An ultrathin sheet of Hf3SSe5 (space group #146) (layer count 2) was studied in optB88-vdW, where its valence band maximum below the vacuum level equals 5.99 eV.